According to r²SCAN+rVV10, the reaction O-H* + HBpin → O-B(pin)* + H2 (HBpin = pinacolborane) on methyl-terminated amorphous SiO2 with residual OH (2.8 Si-CH3 and 1.4 OH per nm²), a model of SiOCH (A = 1.45 nm² per cell) (remark: one patch of a glass that a learned potential made; the slab may have a lower form) has a length of the new B-O bond in the product of 1.36 Å.
According to r²SCAN+rVV10, the reaction BCl3 → BCl2* + Cl* on a-Al2O3 (7.2 OH/nm²) (A = 1.11 nm² per cell) (remark: one patch of a glass that a learned potential made; other bonds change too; the slab has a lower form) has a length of the new B-O bond in the product of 1.30 Å and a length of the new Cl-Al bond in the product of 2.42 Å.